Calculated properties

Formula & Space group & System & Theory & Remark & Result \\
\hline
amorphous gallium-zinc oxide (5:1 Ga:Zn) & - & Ga atom (bonded to 4 O; 2.63 Å from the defect) at an O vacancy (charge +2; the missing O was bonded to 3 Ga; nearest metals Ga at 1.9 Å, Ga at 2.6 Å, Ga at 2.8 Å, Ga at 3.0 Å and Ga at 3.0 Å) & LAK on r2SCAN geometries & such values missed their lab check; a learned potential made the glass; includes a lasting rearrangement of the glass & quadrupole coupling C_Q of ⁷¹Ga 24.7 MHz \\
hydroxyl-terminated monoclinic HfO$_{2}$($\bar{1}$11) with 2.3 terminal and 2.3 bridged OH per nm² & - & band of the Hf-O stretch of OH bonded to Hf (mixed with the torsion of OH bonded to Hf; one mode per cell) at the reacting site before the step O-H* + GaEt3 → O-GaEt2* + C2H6, 1.3 nm² cell & PBEsol & not checked against measurements & infrared intensity (per cell, field normal to the surface) 29 km/mol \\
amorphous Ni45Al30N25 & - & melt-quenched, begun with parallel moments & PBEsol & its elements have begun to separate, so it may depend on the cell's size; a learned potential made the glass & mean size of an atom's magnetic moment 0.00 μB; largest size of an atom's magnetic moment 0.45 μB \\
orthorhombic Hf$_{0.5}$Zr$_{0.5}$O$_{2}$ (space group Pbca, antipolar) & - & clamped to the polar phase's (101) plane at +1% biaxial strain, in its own lowest orientation, one quasi-random Hf16Zr16O64 cell & r2SCAN+rVV10 & - & mean Bader charge of Hf 2.73 e; mean Bader charge of Zr 2.69 e; mean Bader charge of O -1.36 e \\
amorphous In-Ga-Zn oxide (In:Ga:Zn = 2:3:1) & - & O atom (bonded to 1 In and 2 Ga; 3.68 Å from the defect) at interstitial H (charge +1; as a hydroxyl; nearest metals Ga at 2.4 Å, Ga at 2.5 Å, Ga at 3.2 Å, Ga at 3.2 Å and In at 3.5 Å) & r2SCAN & such values missed their lab check; a learned potential made the glass; includes a lasting rearrangement of the glass & quadrupole coupling C_Q of ¹⁷O 4.34 MHz; field-gradient asymmetry η 0.85 \\
carborundum & F$\bar{4}$3m & substitutional B on the Si site at the Si-core 90° Shockley partial, Burgers vector 1/6⟨112⟩, line along ⟨110⟩, glide plane (111), core structure: glide set, with the double-period reconstruction, one defect per 12.3 Å of line & HSE06 on r2SCAN geometries & not checked against measurements & most stable charge state (at the core, Fermi level at mid-gap) 1 e; most stable charge state (in the bulk, Fermi level at mid-gap) -1 e; transition level above the bulk valence band (+1/-1, at the core) 1.80 eV; transition level above the bulk valence band (0/-1, in the bulk) 0.39 eV \\
α-cristobalite SiO$_{2}$(101) slab bearing 4.9 single silanols (≡Si-OH) per square nanometer of surface & - & band of the C-H stretch of CH bonded to two C and Hf (8 modes per cell) at the reacting site after the step O-H* + Hf(MeCp)2Me(OMe) → O-Hf(MeCp)2Me* + MeOH, 1.6 nm² cell & rev-vdW-DF2 & the product may have lower forms & mean length of the stretching bonds 1.089 Å \\
clean m-ZrO$_{2}$($\bar{1}$11) & - & C atom (bonded to 3 H and N; one of 2 alike) of intact adsorbed HNMe2, coverage 0.75 per nm² & r2SCAN ΔSCF on r2SCAN+rVV10 geometries & its lab check passed, but had no case like this & core-level C 1s binding energy (from the vacuum level of the adsorbate-free surface, calibrated to one measured line) 291.22 eV \\
Co substituting for Cu at the coincidence interface of Al-terminated θ-CuAl2(001) with Ti(0001) & - & one solute atom per 1.08 nm², matched at 3:15 surface cells, rotated by 15°, Ti strained by 0.1% and -3.6% & r2SCAN & not checked against measurements; an idealized interface, with no sites tried inside the Ti; the partner has distorted; the host has moments that may be an artifact; the interface was relaxed in a higher electronic state & segregation energy from a substitutional site in bulk CuAl2 (negative if bound) (most stable site) -0.09 eV \\
migration of the H atom from a deeper site toward the Si-terminated (10$\bar{1}$2) surface of TaSi$_{2}$ & - & the most weakly bound atom of an adsorbed layer of 9.8 H atoms/nm² (10 per cell), with the others left on the surface, from its most stable site 2.15 to 4.3 Å deep to that up to 2.15 Å deep & RPBE on rescaled rev-vdW-DF2 geometries & not checked against measurements; the saddle leads to a state with another adatom moved; not the effective barrier, as the route passes a lower minimum that would trap the atom & energy of the saddle point relative to the starting site (without zero-point energy) 0.56 eV \\
CH$_{3}$CH$_{2}$OH* → CH$_{3}$CHOH* + H* on Ru(0001) with 1.3 1,5-cyclooctadiene molecules per nm² preadsorbed & - & 1.59 nm² cell, cod: 1,5-cyclooctadiene & rev-vdW-DF2 & this method missed its lab check on clean surfaces' barriers & activation barrier from the adsorbed reactant 0.77 eV; reverse activation barrier from the separately adsorbed products 0.92 eV \\
amorphous Ga2O3 & - & O atom (bonded to 3 Ga; to 2 Ga without the defect; 2.69 Å from the defect) at an O vacancy holding two H (charge 0; as two H on metals; the missing O was bonded to 3 Ga; nearest metals Ga at 1.7 Å, Ga at 2.1 Å, Ga at 2.9 Å, Ga at 3.2 Å and Ga at 3.5 Å) & r2SCAN & not checked against measurements; a learned potential made the glass; with the core hole its sign may differ & initial-state O 1s binding-energy shift (relative to its element's mean in the defect-free film) -0.95 eV; initial-state O 1s binding-energy shift (relative to the same atom without the defect) 0.14 eV \\
TiAlN$_{2}$ & I4$_{1}$/amd & beryllium-for-nitrogen substitution (Be$_{N}$), an ordered alloy & r2SCAN & not checked against measurements & solution energy (against bulk Be and N2) 7.13 eV \\
SiH$_{2}$CH$_{3}$ adsorbed on the Si-terminated NiSi$_{2}$(111) surface precovered with 15.6 Si atoms/nm² & - & 1.15 nm² cell & rev-vdW-DF2 & the surface itself rearranges; the layer rearranges into a lower form than its reference & shortest bond from adsorbate Si to surface Si 2.35 Å; C-H bond length within the adsorbate 1.10 Å; C-Si bond length within the adsorbate 1.88 Å; Si-H bond length within the adsorbate 1.50 Å \\
zirconium(III) nitride & Fm$\bar{3}$m & osmium-for-zirconium substitution (Os$_{Zr}$), rich limits set by the pure elements or spontaneous vacancies, ignoring other compounds & RPBE on r2SCAN geometries & not checked against measurements & solution energy (Zr-rich, Os from bulk Os) 5.40 eV; solution energy (N-rich, Os from bulk Os) 3.43 eV \\
monoclinic (P21/c) Hf0.5Zr0.5O2 with La on 6.25% of the cation sites and Ta on 6.25% of the cation sites & - & clamped to the polar phase's (001) plane at +2% biaxial strain, in its own lowest orientation, one quasi-random Hf14Zr14La2Ta2O64 cell & r2SCAN & not checked against measurements & mean static permittivity (at fixed strain) 21.4; static permittivity normal to the film (at fixed strain, with its long axis in the film's plane and its twofold axis in the film's plane) 24.8; mean optical permittivity 4.72; lowest principal static permittivity (at fixed strain) 17.1; middle principal static permittivity (at fixed strain) 21.3; highest principal static permittivity (at fixed strain) 25.8 \\
magnesium monoxide & - & nitrogen–scandium defect pair (N$_{O}$–Sc$_{Mg}$), in its lowest form at each charge & r2SCAN & the pair may not be bound; not checked against measurements & relaxation volume (charge +2, Fermi level at the valence band top) 10.5 Å³; relaxation volume (charge +2, Fermi level at the conduction band bottom) 30.1 Å³ \\
interstitial O at the interfaces of SiO$_{2}$ with both polar surfaces of 4H-SiC & - & 7.2 Å into the 4H-SiC from interface 1, the Si face, (0001), of 4H-SiC against SiO2, bonded to 1 C + 2 Si at charge +2, bonded to 4 Si at charge -2 & HISS & one site in one model; its depth differs with its charge; the same calculation in HSE06 missed its lab check & effective correlation energy U (charge +1) 0.81 eV; effective correlation energy U (charge 0) 3.98 eV \\
thermal ALD of Ti5Si3 on Si/Ti-terminated Ti5Si3(0001) from TiI4, then Si2Cl6, then H2 & - & doses: 10 Pa for 2 s then 100 Pa for 10 s then 100 Pa for 10 s, with 5 s purges & a mean-field microkinetic model on optB88-vdW//rev-vdW-DF2 (worse than guessing on published processes) & this model missed its lab check; some by-products' volatility is assumed; etching; that may be false, as this functional puts deposition too far uphill & net Si growth per cycle (300 °C) -0.71 atoms/nm²; net Ti growth per cycle (300 °C) -1.2 atoms/nm² \\
Ti solute at the Σ9 (221)[1$\bar{1}$0] STGB in bcc W & - & substituting for W, 1.11 solute atoms per nm² & LAK + Landauer transport & the same calculation in r2SCAN missed its lab check on pure metals' clean boundaries; may not be converged & specific resistance added to the clean boundary's 0.020 fΩ m²; specific resistance 2.19 fΩ m²; mean electron reflection probability 61.4 %; Landauer conductance per area 0.2796 ×10¹⁵ S/m² \\
bare β-Si3N4(10-10) & - & surface Si atom (bonded to 3 N, and to F of the adsorbate; 0.1 Å above the adsorbate-free surface's top heavy atom) beside intact adsorbed HF, coverage 0.76 per nm² & r2SCAN+rVV10 & at best metastable, as a reacted form is lower & shortest bond length Si-N 1.65 Å; longest bond length Si-N 1.66 Å; bond length Si-F (to the adsorbate) 1.99 Å \\
amorphous gallium-zinc oxide (2:1 Ga:Zn) & - & O atom (bonded to 2 Ga and 1 Zn at 1.82 to 1.98 Å), defect-free, quenched sample 4 & LAK on r2SCAN geometries & such values missed their lab check; a learned potential made the glass & quadrupole coupling C_Q of ¹⁷O 5.84 MHz \\
amorphous gallium-zinc oxide (1:5 Ga:Zn) & - & O atom (neighbours Ga at 1.85 Å (which has 4 O), Zn at 1.96 Å (3 O), Zn at 2.00 Å (4 O), Zn at 2.01 Å (4 O); 5.38 Å from the defect) at an O vacancy holding one H (charge 0; as H on metal; the missing O was bonded to 4 Zn; nearest metals Zn at 1.8 Å, Zn at 1.9 Å, Zn at 2.1 Å, Zn at 2.4 Å and Zn at 3.6 Å) & HSE06 on r2SCAN geometries & not checked against measurements; a learned potential made the glass; this form is never the stable one in HSE06 & isotropic ¹⁷O hyperfine coupling -52.0 MHz; principal ¹⁷O hyperfine value (smallest in size) -42.1 MHz; principal ¹⁷O hyperfine value (middle in size) -42.4 MHz; principal ¹⁷O hyperfine value (largest in size) -71.5 MHz \\
otherwise clean InAs(110) surface & - & reaction H2(g) + CH3* → H* + CH4(g) (exchange with a surface group; the molecule's H atom bonds to the surface group's C atom, and the rest of the molecule stays on the surface) at a surface In atom, a neighbouring As bears H, 1.57 nm² cell & transition-state theory on ωB97M-V//r2SCAN+rVV10 & not checked against measurements & log10 of the rate of crossing the barrier in s⁻¹ (from the gas at 1 Torr, per free site, 400 °C) -7.9; log10 of the rate of crossing the barrier in s⁻¹ (from the gas at 1 Torr, per free site, 550 °C) -5.9; log10 of the rate of crossing the barrier in s⁻¹ (from the gas at 1 Torr, per free site, 700 °C) -4.5 \\